Within DFT (PBEsol), a (10-10)-oriented surface of Sc4Ru3Ga (R-3m) (5.2-Å-thick slab) is found to have an E_surf of 2.03 J/m².